DFT results

compound; space group; case; theory; remark; result
4H-SiC; -; Nb on the Si site, most stable configuration of each charge state; HSE06 hybrid DFT; not checked against measurements; "Fermi level above EV at which the stable charge state changes between +1 and 0, for a hydrostatic volume change of -1.5% 2.118 eV; Fermi level above EV at which the stable charge state changes between +1 and 0, for a hydrostatic volume change of +1.5% 2.055 eV; Fermi level above EV at which the stable charge state changes between +1 and 0, with -2% biaxial strain in the (001) plane 2.119 eV; Fermi level above EV at which the stable charge state changes between +1 and 0, with +2% biaxial strain in the (001) plane 1.896 eV; Fermi level above EV at which the stable charge state changes between +1 and 0, for the lowest-energy defect orientation at -1% strain under uniaxial stress along [100] 2.017 eV; Fermi level above EV at which the stable charge state changes between +1 and 0, for the lowest-energy defect orientation at +1% strain under uniaxial stress along [100] 2.012 eV"
HfSiO4; I41/amd; P on Si's site next to Ti on Hf's site, in its lowest form at each charge; HSE06 hybrid DFT; "the supercell may bias an open shell's anisotropy; not checked against measurements"; "Fermi level above EV at which the stable charge state changes between +1 and 0, for a hydrostatic volume change of -1.5% 3.465 eV; Fermi level above EV at which the stable charge state changes between +1 and 0, for a hydrostatic volume change of +1.5% 3.247 eV; Fermi level above EV at which the stable charge state changes between +1 and 0, with -2% biaxial strain in the (001) plane 3.561 eV; Fermi level above EV at which the stable charge state changes between +1 and 0, with +2% biaxial strain in the (001) plane 3.196 eV; Fermi level above EV at which the stable charge state changes between +1 and 0, for the lowest-energy defect orientation at -1% strain under uniaxial stress along [100] 3.389 eV; Fermi level above EV at which the stable charge state changes between +1 and 0, for the lowest-energy defect orientation at +1% strain under uniaxial stress along [100] 3.303 eV"
wurtzite GaN; -; Zn on the Ga site next to B on the Ga site, most stable configuration of each charge state; HSE06 hybrid DFT; not checked against measurements; "Fermi level above EV at which the stable charge state changes between 0 and -1, for a hydrostatic volume change of -1.5% 0.469 eV; Fermi level above EV at which the stable charge state changes between 0 and -1, for a hydrostatic volume change of +1.5% 0.719 eV; Fermi level above EV at which the stable charge state changes between 0 and -1, with -2% biaxial strain in the (001) plane 0.203 eV; Fermi level above EV at which the stable charge state changes between 0 and -1, with +2% biaxial strain in the (001) plane 0.883 eV; Fermi level above EV at which the stable charge state changes between 0 and -1, for the lowest-energy defect orientation at -1% strain under uniaxial stress along [100] 0.517 eV; Fermi level above EV at which the stable charge state changes between 0 and -1, for the lowest-energy defect orientation at +1% strain under uniaxial stress along [100] 0.642 eV"
m-HfO₂; -; W on the Hf site next to Al on the Hf site, most stable configuration of each charge state; HSE06 hybrid DFT; "the supercell may bias an open shell's anisotropy; its two charges lie on unlike sites or axes; not checked against measurements"; "Fermi level above EV at which the stable charge state changes between 0 and -1, for a hydrostatic volume change of -1.5% 3.908 eV; Fermi level above EV at which the stable charge state changes between 0 and -1, for a hydrostatic volume change of +1.5% 3.824 eV; Fermi level above EV at which the stable charge state changes between 0 and -1, with -2% biaxial strain in the (001) plane 4.088 eV; Fermi level above EV at which the stable charge state changes between 0 and -1, with +2% biaxial strain in the (001) plane 3.679 eV; thermodynamic transition level ε(0/-1) relative to the valence band maximum, uniaxial stress along [100] giving -1% strain 3.911 eV; thermodynamic transition level ε(0/-1) relative to the valence band maximum, uniaxial stress along [100] giving +1% strain 3.803 eV"
zinc-blende GaSb; F-43m; Ga on Sb's site next to Ga on Sb's site, in its lowest form at each charge; HSE06 hybrid DFT; "the pair may not be bound; it may have changed its form; not checked against measurements"; "Fermi level above EV at which the stable charge state changes between -2 and -3, for a hydrostatic volume change of -1.5% 0.662 eV; Ev-referenced -2/-3 charge-state transition energy at -2% biaxial strain in the (001) plane, most favourable orientation 0.693 eV; Fermi level above EV at which the stable charge state changes between -2 and -3, for the lowest-energy defect orientation at -1% strain under uniaxial stress along [110] 0.659 eV"
C; Fd-3m; O on C's site next to a vacancy of C, in its lowest form at each charge; HSE06 hybrid DFT; -; "Fermi level above EV at which the stable charge state changes between +1 and 0, for a hydrostatic volume change of -1.5% 1.715 eV; Fermi level above EV at which the stable charge state changes between +1 and 0, for a hydrostatic volume change of +1.5% 1.741 eV; Ev-referenced +1/0 charge-state transition energy at +2% biaxial strain in the (001) plane, most favourable orientation 1.597 eV; Fermi level above EV at which the stable charge state changes between +1 and 0, for the lowest-energy defect orientation at -1% strain under uniaxial stress along [110] 1.720 eV; Fermi level above EV at which the stable charge state changes between +1 and 0, for the lowest-energy defect orientation at +1% strain under uniaxial stress along [110] 1.684 eV"
wurtzite AlN; -; Zr on the Al site next to Hf on the Al site, most stable configuration of each charge state; HSE06 hybrid DFT; not checked against measurements; "Fermi level above EV at which the stable charge state changes between 0 and -1, for a hydrostatic volume change of -1.5% 4.917 eV; Fermi level above EV at which the stable charge state changes between 0 and -1, for a hydrostatic volume change of +1.5% 4.880 eV; Fermi level above EV at which the stable charge state changes between 0 and -1, with -2% biaxial strain in the (001) plane 5.136 eV; Fermi level above EV at which the stable charge state changes between 0 and -1, with +2% biaxial strain in the (001) plane 4.664 eV; Fermi level above EV at which the stable charge state changes between 0 and -1, for the lowest-energy defect orientation at -1% strain under uniaxial stress along [100] 4.929 eV; Fermi level above EV at which the stable charge state changes between 0 and -1, for the lowest-energy defect orientation at +1% strain under uniaxial stress along [100] 4.826 eV"
alpha-Al₂O₃; -; Zr on the Al site next to C on the O site, most stable configuration of each charge state; HSE06 hybrid DFT; "the supercell may bias an open shell's anisotropy; not checked against measurements"; "Fermi level above EV at which the stable charge state changes between 0 and -1, for a hydrostatic volume change of -1.5% 4.594 eV; Fermi level above EV at which the stable charge state changes between 0 and -1, for a hydrostatic volume change of +1.5% 4.496 eV; Fermi level above EV at which the stable charge state changes between 0 and -1, with -2% biaxial strain in the (001) plane 4.631 eV; Fermi level above EV at which the stable charge state changes between 0 and -1, with +2% biaxial strain in the (001) plane 4.253 eV; Fermi level above EV at which the stable charge state changes between 0 and -1, for the lowest-energy defect orientation at -1% strain under uniaxial stress along [100] 4.560 eV; Fermi level above EV at which the stable charge state changes between 0 and -1, for the lowest-energy defect orientation at +1% strain under uniaxial stress along [100] 4.493 eV"
periclase (MgO); -; Sc on the Mg site next to Sc on the Mg site, most stable configuration of each charge state; HSE06 hybrid DFT; "the supercell may bias an open shell's anisotropy; not checked against measurements"; "Fermi level above EV at which the stable charge state changes between +1 and 0, for a hydrostatic volume change of -1.5% 6.075 eV; Fermi level above EV at which the stable charge state changes between +1 and 0, for a hydrostatic volume change of +1.5% 6.034 eV; Ev-referenced +1/0 charge-state transition energy at -2% biaxial strain in the (001) plane, most favourable orientation 6.041 eV; Ev-referenced +1/0 charge-state transition energy at +2% biaxial strain in the (001) plane, most favourable orientation 6.007 eV; Fermi level above EV at which the stable charge state changes between +1 and 0, for the lowest-energy defect orientation at -1% strain under uniaxial stress along [110] 6.006 eV; Fermi level above EV at which the stable charge state changes between +1 and 0, for the lowest-energy defect orientation at +1% strain under uniaxial stress along [110] 5.994 eV"
wurtzite BeO; -; B on the Be site next to B on the Be site, most stable configuration of each charge state; HSE06 hybrid DFT; not checked against measurements; "Fermi level above EV at which the stable charge state changes between 0 and -1, for a hydrostatic volume change of -1.5% 7.714 eV; Fermi level above EV at which the stable charge state changes between 0 and -1, for a hydrostatic volume change of +1.5% 7.465 eV; Fermi level above EV at which the stable charge state changes between 0 and -1, with -2% biaxial strain in the (001) plane 7.923 eV; Fermi level above EV at which the stable charge state changes between 0 and -1, with +2% biaxial strain in the (001) plane 7.129 eV; Fermi level above EV at which the stable charge state changes between 0 and -1, for the lowest-energy defect orientation at -1% strain under uniaxial stress along [100] 7.682 eV; Fermi level above EV at which the stable charge state changes between 0 and -1, for the lowest-energy defect orientation at +1% strain under uniaxial stress along [100] 7.602 eV"
β-Ga₂O₃; C2/m; Zn on the Ga site next to Ge on the Ga site, most stable configuration of each charge state; HSE06 hybrid DFT; "the supercell may bias an open shell's anisotropy; not checked against measurements"; "Fermi level above EV at which the stable charge state changes between +1 and 0, for a hydrostatic volume change of -1.5% 0.697 eV; Fermi level above EV at which the stable charge state changes between +1 and 0, for a hydrostatic volume change of +1.5% 0.752 eV; Fermi level above EV at which the stable charge state changes between +1 and 0, with -2% biaxial strain in the (001) plane 0.615 eV; Fermi level above EV at which the stable charge state changes between +1 and 0, with +2% biaxial strain in the (001) plane 0.768 eV; thermodynamic transition level ε(+1/0) relative to the valence band maximum, uniaxial stress along [100] giving -1% strain 0.686 eV; thermodynamic transition level ε(+1/0) relative to the valence band maximum, uniaxial stress along [100] giving +1% strain 0.763 eV"
zincblende InP; F4̄3m; H interstitial next to Si on the In site, most stable configuration of each charge state; HSE06 hybrid DFT; the pair may not be bound; "Fermi level above EV at which the stable charge state changes between +2 and 0, for a hydrostatic volume change of -1.5% 0.712 eV; Fermi level above EV at which the stable charge state changes between +2 and 0, for a hydrostatic volume change of +1.5% 0.802 eV; Ev-referenced +2/0 charge-state transition energy at -2% biaxial strain in the (001) plane, most favourable orientation 0.649 eV; Ev-referenced +2/0 charge-state transition energy at +2% biaxial strain in the (001) plane, most favourable orientation 0.717 eV; Fermi level above EV at which the stable charge state changes between +2 and 0, for the lowest-energy defect orientation at -1% strain under uniaxial stress along [110] 0.698 eV; Fermi level above EV at which the stable charge state changes between +2 and 0, for the lowest-energy defect orientation at +1% strain under uniaxial stress along [110] 0.758 eV"